With r2SCAN, we obtain for a-SiO2–TiO2–ZrO2 (50 mol% SiO2, 25 mol% TiO2, 25 mol% ZrO2) (remark: a learned potential made the glass) a static dielectric constant ε_0 of 9.92.
With r2SCAN with HSE06's shift, we obtain for a-Ge26Se41S33 (at.%) (remark: a learned potential made the glass) a refractive index at 1550 nm of 2.275.
Calculations on a-Sn10Te75Se15 (at.%) with r2SCAN with HSE06's shift (remark: a learned potential made the glass) yield a refractive index at 1550 nm of 4.815.
With r2SCAN, we obtain for a-(SiO2)0.621(Y2O3)0.214(Al2O3)0.166 (remark: a learned potential made the glass) a static dielectric constant ε_0 of 8.92.
With r2SCAN+rVV10, we obtain for amorphous As5Te45Se43S7 (remark: a learned potential made the glass) a material density of 4.991 g/cm3, an E-modulus of 16.9 GPa, a mean coordination number (MCN) of 2.21, an average nearest-neighbor bond length of 2.589 Å and a formation energy of 0.0980 eV per atom.
With r2SCAN+rVV10, we obtain for amorphous Si95Zr5 oxynitride with 65% N (remark: a learned potential made the glass) a material density of 3.043 g/cm3, an E-modulus of 193 GPa, a mean cation coordination number of 4.11, an average nearest-neighbor bond length of 1.743 Å and a formation energy of -1.67 eV per atom.
Calculations on a-As5Sb45Se50 (at.%) with r2SCAN with HSE06's shift (remark: a learned potential made the glass) yield a refractive index at 1550 nm of 3.731.
With r2SCAN, we obtain for amorphous Si60Al25Ca15 oxynitride with 33% N (remark: a learned potential made the glass) a static dielectric constant ε_0 of 8.02.